Cd₃SnS₄ [I4̄2m, no. 121]; HSEsol; theoretical band gap 1.87 eV
IrMn₃ [Pm3̄m, no. 221]; DFT (PBEsol); theoretical band gap 0.00 eV [measured: IrMn3 (L12 (AuCu3 type), Pm-3m): band gap 0 eV (metallic, no gap)]
InAgNb [Cmcm, no. 63]; TM; theoretical band gap 0.00 eV
Al2NP [Pmc21], (110) surface, 9.0 Å film; HISS; theoretical band gap 3.05 eV
Ga₂CaSr₂Ge₂ [Immm, no. 71], (010) slab, 11.6 Å film; HSE06 hybrid DFT; theoretical band gap 0.00 eV
ordered Hg₀.₂Zn₀.₈S₀.₈Se₀.₂ [Imm2, no. 44], (100) slab, 7.8 Å film; HSE06 hybrid DFT; theoretical band gap 2.49 eV
OsTlO3 [R-3]; HISS (remark: doubtful: the gap is so narrow that the bands may be crossed or inverted); theoretical band gap 0.06 eV
Cu₂PtTi [P2₁/m, no. 11]; HSE06 hybrid DFT; theoretical band gap 0.00 eV
Sr₂P [Fd3̄m, no. 227], (001) slab, 6.2 Å film; optB88-vdW; theoretical band gap 0.00 eV
Ca₃STe₂ [P3̄m1, no. 164], (112̄0) slab, 8.6 Å film; SCAN+rVV10; theoretical band gap 2.20 eV
Mo₄TaS₁₀ [Cm, no. 8], ultrathin sheet, 1 layer; HSE06+D3(BJ); theoretical band gap 0.00 eV
Mg2CdZn2Se5 [I-4m2]; r2SCAN-L; theoretical band gap 1.74 eV